We ran optB88-vdW on NaLiTaNbO$_{6}$ (C2) and found that its volume is 13.1 Å³/atom.
When Co$_{2}$Cu (P2/m) is calculated with PET-OMat-S (machine-learned potential), the volume is 11.2 Å³/atom.